1. NiSi in Pnma, F-O pair (F off-centre on a vacant Si site and O off-centre on a vacant Ni site), MnP type structure, 96-site supercell: PBEsol on rescaled r²SCAN geometries (remark: not checked against measurements; may include binding to the vacancies beside the guests; the two sharing one site, which wasn't tried, may be lower; the interaction reaches far, so further shells and periodic images may matter) E<sub>bind</sub> for the most energetically favourable geometry found (positive if bound) 0.963 eV
2. cubic Cu in Fm-3m, no. 225, substitutional Mn-P pair (both on Cu sites), 108-site cell, d<sub>pair</sub> = 3.59 Å, site-to-site distance 3.57 Å, 4 host neighbors in common: RPBE on rescaled r²SCAN geometries (remark: the same calculation in r2SCAN missed its lab check on indium's pairs in Cu and Ag) binding energy of the complex (positive if association is favoured) -0.017 eV
3. cubic Mo in Im-3m, no. 229, substitutional Cu-S pair (both on Mo sites), 108-site cell, d<sub>pair</sub> = 3.06 Å, site-to-site distance 3.15 Å, 4 host neighbors in common: PBEsol on rescaled r²SCAN geometries (remark: the same calculation in r2SCAN missed its lab check on indium's pairs in Cu and Ag) binding energy of the complex (positive if association is favoured) 0.278 eV
4. hexagonal Ru in P6<sub>3</sub>/mmc, no. 194, W_Ru + C_i defect complex, 96-site supercell, pair separation 4.54 Å, 1 common host neighbor, C coordinated by 6 Ru: DFT (r2SCAN) (remark: not checked against measurements; may not be converged with the k-mesh) binding energy of the complex (positive if association is favoured) 0.005 eV